a-SiO2 surface with an areal OH density of 4.1 × 10¹⁴ cm⁻², reaction O-H* + O-Ga(OH)2* → (O)2Ga(OH)* + H2O (condensation; following O-H* + GaMe3 → O-GaMe2* + CH4 and then O-GaMe2* + H2O → O-GaMe(OH)* + CH4 and then O-GaMe(OH)* + H2O → O-Ga(OH)2* + CH4; the grafted Ga is bonded to one O and one OH of the surface), slab area 1.45 nm² per cell / HSE06-D3(BJ)//r2SCAN+rVV10 with a CCSD(T) cluster correction (remark: not checked against measurements; one patch of a glass that a learned potential made) / activation energy: 0.51 eV / back-reaction barrier from the surface-bound products: 0.87 eV / overall activation energy (maximum energy increase from any state to any later state, including desorption): 1.05 eV
H-covered Ge(110), reaction Si2Cl6(g) + H* → SiCl3* + SiHCl3(g) (exchange with a surface group; the two bonds swap partners) at a surface Ge atom, periodic surface cell, 1.36 nm² / HSE06-D3(BJ)//r2SCAN+rVV10 (remark: not checked against measurements) / Ea from the adsorbed state: 2.34 eV / apparent barrier referenced to separated reactants: 1.81 eV / reverse barrier height with respect to the products in their adsorbed state: 2.81 eV / overall activation energy, largest rise from any state to a later one, with desorption included: 2.34 eV